Computed values

When ZrMoZn6 (P4/mmm, No. 123) is calculated with DFT (PBEsol), the theoretical band-gap energy is 0.00 eV.
When MgScPt (Cmcm, No. 63) ((001) biaxial strain, ε∥ = -4.5%, ε⊥ = 0) is calculated with MN12-SX, the electronic density of states near the Fermi level (within about 0.2 eV) is 0.442 states/eV per atom.
We ran DFT (PBEsol) on LiNbOsPb (F-43m, No. 216) (lattice parameters set to LiNbOsSn values) (remark: without LO-TO splitting) and found that its highest Γ-point phonon frequency is 404 cm^-1.
We ran r2SCAN meta-GGA on PdPtB2 (I-4m2, No. 119) (P = 4.5 GPa) and found that its electronic density of states near the Fermi level (within about 0.2 eV) is 0.156 states/eV per atom and its Fermi velocity averaged over the Fermi surface is 6.209 10⁵ m/s.